[r²SCAN + transition-state theory with a kT/h prefactor] near-interface Si dangling bond with three C back-bonds at SiO2 on both polar faces of 4H-SiC, in model 3, 0.6 Å into the 4H-SiC from interface 1, the Si face, (0001), of 4H-SiC against SiO2, total charge 0, reaction: Si• + HCl → Si-Cl + H (remark: one path at one site in one model; the released atom ends up bonded, not free; not checked against measurements): decadic logarithm of the forward rate constant in 1/s, corrected for zero-point energy, at 125 °C = 6.3, decadic logarithm of the forward rate constant in 1/s, corrected for zero-point energy, at 400 °C = 9.2, log10 of the backward rate constant in s⁻¹, including ZPE correction, at 125 °C = -23.3, log10 of the backward rate constant in s⁻¹, including ZPE correction, at 400 °C = -8.3
[HSE06 + transition-state theory with a kT/h prefactor] near-interface Si-N bond in nitrided SiO2 on Si(001), 1.5 Å into the amorphous SiO2 from interface 1, total charge 0, reaction: Si-N + HCl → Si-Cl + H-N (remark: one path at one site in one model; may include a change elsewhere in the stack; not checked against measurements): decadic logarithm of the forward rate constant in 1/s, corrected for zero-point energy, at 125 °C = -21.9, decadic logarithm of the forward rate constant in 1/s, corrected for zero-point energy, at 400 °C = -7.5, log10 of the backward rate constant in s⁻¹, including ZPE correction, at 125 °C = -15.1, log10 of the backward rate constant in s⁻¹, including ZPE correction, at 400 °C = -3.4
[r²SCAN+rVV10 + transition-state theory with a kT/h prefactor] a Ge dangling bond (backed by three Ge) near the interface of GeO2 on Ge(001), 0.9 Å into the Ge from interface 1, total charge 0, reaction: Ge-Cl + H2O → Ge-OH + HCl (remark: one path at one site in one model; not checked against measurements): decadic logarithm of the forward rate constant in 1/s, corrected for zero-point energy, at 125 °C = 2.2, decadic logarithm of the forward rate constant in 1/s, corrected for zero-point energy, at 400 °C = 6.8